Formula, Method, Remark, Reaction threshold energy from thermochemistry at 0 K [eV]
LaHCl⁻ formation by electron attachment to gas-phase LaHCl2 with loss of a neutral chlorine atom, PBE0-D3(BJ)//ωB97X-D3(BJ), not checked against measurements, 4.33